First-principles data

Crystal, System, Method, Remark, ¹⁷O QCC (C_Q) [MHz]
low-density a-InGaZnO4 model with ρ = 5.53 g·cm⁻³, "O atom (bonded to 1 Ga and 2 Zn at 1.84 to 1.91 Å) (the lower in coupling of 2 such), pristine, quenched model 3", LAK on r2SCAN geometries, such values missed their lab check; a learned potential made the glass, 4.44